[PBEsol] tetragonal CaHgF4 (space group No. 123): static relative permittivity = 9
[PBEsol] tetragonal K4SSe (space group No. 123): static relative permittivity = 6